Calculated properties

ordered Sc<sub>0.125</sub>Al<sub>0.875</sub>N (Cm), substitutional vanadium impurity at the Sc site, alloy with an ordered atomic arrangement; HSE06; nearest-neighbour V–N distance, charge state +2 1.80 Å; off-center distance of the V dopant, charge state +2 0.04 Å; nearest-neighbour V–N distance, charge state +1 1.86 Å; off-center distance of the V dopant, charge state +1 0.02 Å; nearest-neighbour V–N distance, charge state 0 1.95 Å; off-center distance of the V dopant, charge state 0 0.00 Å